Simulation summary

Within r2SCAN meta-GGA, Nb2W intermetallic in I4/mmm is found to have a density of states within about 0.2 eV of the Fermi level of 0.955 states/eV per atom and a mean Fermi velocity of 5.392 10⁵ m/s. Within DFT (PBEsol), TaB2 in Pmmn is found to have an elastic Debye temperature of 576.4 K. When TaB2 (P6/mmm) is measured, the Debye temperature is 452 K (calorimetric, low temperature, acoustic modes only convention, low-temperature heat capacity).